Computed values

Mg2Pt3O8 (R-3m) / DFT (PBE) / effective mass of electrons: 0.87 m_e
BaAl2Te4 (I422), (100) surface, 16.9 Å film / PET-MAD-S 1.6+D3(BJ) (machine-learned potential) / surface energy σ: 0.30 J m-2